Calculated properties

## zirconium gold germanide Zr2AuGe2 (P4/mbm, No. 127), Ti substitutional on Zr (TiZr), 1 out of 12
optB88-vdW results
near-Fermi-level density of states (DOS, window half-width ≈ 0.4 eV): 0.450 states/eV per atom

## Ca3Zn8In3 (C2/m), Ga substituting for In (8-fold site), 1 in 6
r2SCAN meta-GGA results
near-Fermi-level density of states (DOS, window half-width ≈ 0.4 eV): 0.352 states/eV per atom

## manganese rhodium silicide MnRhSi (Pnma, No. 62), Au substitutional on Rh (AuRh), 1 out of 8
r2SCAN meta-GGA results
near-Fermi-level density of states (DOS, window half-width ≈ 0.4 eV): 0.368 states/eV per atom
spin polarization near the Fermi level: -34.57 %
total spin magnetic moment of the cell: 30.27 Bohr magnetons
maximum site-projected spin moment: 3.915 Bohr magnetons

## titanium vanadium oxide Ti2VO6 (Pnnm, No. 58)
DFT-LDA results
near-Fermi-level density of states (DOS, window half-width ≈ 0.4 eV): 0.340 states/eV per atom
spin polarization near the Fermi level: 82.99 %
maximum site-projected spin moment: 0.935 Bohr magnetons

## HfCoNiIn intermetallic (F-43m, No. 216)
r²SCAN+rVV10 results
near-Fermi-level density of states (DOS, window half-width ≈ 0.4 eV): 0.291 states/eV per atom
spin polarization near the Fermi level: 28.23 %
maximum site-projected spin moment: 1.568 Bohr magnetons

## V4MoRh5 intermetallic (P4/mmm, No. 123)
DFT-LDA results
near-Fermi-level density of states (DOS, window half-width ≈ 0.4 eV): 0.985 states/eV per atom

## barium iron nitride Ba3FeN3 (P6_3/m, No. 176), P substitutional on N (PN), 1 out of 12
BLYP results
near-Fermi-level density of states (DOS, window half-width ≈ 0.4 eV): 0.354 states/eV per atom
total spin magnetic moment of the cell: 0.062 Bohr magnetons
maximum site-projected spin moment: 1.578 Bohr magnetons

## NbTi3C2N2 (Pm, No. 6), neutral antisite Nb on the Ti sublattice (NbTi) (site 2 of 4), 32 atoms per supercell
r2SCAN meta-GGA results
near-Fermi-level density of states (DOS, window half-width ≈ 0.4 eV): 0.346 states/eV per atom

## TaWSSe3 (Cm), Sc substituting for Ta (next to 1 S and 5 Se), 1 in 4
r²SCAN+D3(BJ) results
near-Fermi-level density of states (DOS, window half-width ≈ 0.4 eV): 0.218 states/eV per atom

## TiPt3CuAg (Pm)
MS-PBEl results
near-Fermi-level density of states (DOS, window half-width ≈ 0.4 eV): 0.418 states/eV per atom

## Sr3FeCu2O9 (P-3), neutral Sr vacancy (site 1 of 2), 45-atom cell
DFT (PBEsol) results
near-Fermi-level density of states (DOS, window half-width ≈ 0.4 eV): 0.637 states/eV per atom
spin polarization near the Fermi level: -22.38 %
total spin magnetic moment of the cell: 13.47 Bohr magnetons
maximum site-projected spin moment: 2.266 Bohr magnetons

## Fe3PdPt3Ni2 intermetallic (Cm, No. 8)
r2SCAN meta-GGA results
near-Fermi-level density of states (DOS, window half-width ≈ 0.4 eV): 0.667 states/eV per atom
spin polarization near the Fermi level: -58.77 %
maximum site-projected spin moment: 3.335 Bohr magnetons
formation energy referenced to the C2/m phases of Fe3Pt4Ni2 and Fe3Pd4Ni2: 0.799 meV per atom

## chromium tungsten molybdenum carbide Cr2WMoC4 (Pmm2, No. 25), neutral Cr vacancy (VCr) (site 1 of 2), 32 atoms per supercell
HSEsol results
near-Fermi-level density of states (DOS, window half-width ≈ 0.4 eV): 0.229 states/eV per atom

## SrMg8Zn4 (I4/mmm), neutral Sr vacancy, 52-atom cell
vdW-DF2 results
near-Fermi-level density of states (DOS, window half-width ≈ 0.4 eV): 0.419 states/eV per atom

## Zn2La2SiGe (C2/m, No. 12)
rev-vdW-DF2 results
near-Fermi-level density of states (DOS, window half-width ≈ 0.4 eV): 0.607 states/eV per atom

## Ta2W3TiC6 (P4mm), Ge substituting for C (next to 4 Ta and 2 W), 1 in 24
BEEF-vdW results
near-Fermi-level density of states (DOS, window half-width ≈ 0.4 eV): 0.385 states/eV per atom

## hafnium tantalum vanadium carbide Hf2Ta3VC6 (C2/m, No. 12)
HSE12s results
near-Fermi-level density of states (DOS, window half-width ≈ 0.4 eV): 0.237 states/eV per atom

## nickel digermanide (Fm-3m, No. 225)
DFT-LDA results
near-Fermi-level density of states (DOS, window half-width ≈ 0.4 eV): 0.388 states/eV per atom

## Mg6ZnAl intermetallic (P-6m2, No. 187), neutral antisite Al on the Zn sublattice (AlZn), 48 atoms per supercell
HSE06 hybrid DFT results
near-Fermi-level density of states (DOS, window half-width ≈ 0.4 eV): 0.337 states/eV per atom

## Ni3Ti-type Pt3Ti, Li substitutional on Pt (LiPt) (site 2 of 2), 1 out of 24
rev-vdW-DF2 results
near-Fermi-level density of states (DOS, window half-width ≈ 0.4 eV): 0.560 states/eV per atom

## Mg2Sc3Cu intermetallic (P4/mmm, No. 123), Pb substitutional on Mg (PbMg), 1 out of 8
r2SCAN meta-GGA results
near-Fermi-level density of states (DOS, window half-width ≈ 0.4 eV): 0.839 states/eV per atom

## Sc6Sb3AsSe2 (C2/m, No. 12), neutral antisite Sb on the Se sublattice (SbSe), 36 atoms per supercell
DFT-LDA results
near-Fermi-level density of states (DOS, window half-width ≈ 0.4 eV): 0.368 states/eV per atom

## AgCu2Al4 intermetallic (I4mm, No. 107), Zn substitutional on Cu (ZnCu) (next to 8 Al and 4 Cu), 1 out of 10
optPBE-vdW results
near-Fermi-level density of states (DOS, window half-width ≈ 0.4 eV): 0.342 states/eV per atom

## Sn4Sb3Te (Cmmm, No. 65)
DFT (PBEsol) results
near-Fermi-level density of states (DOS, window half-width ≈ 0.4 eV): 0.479 states/eV per atom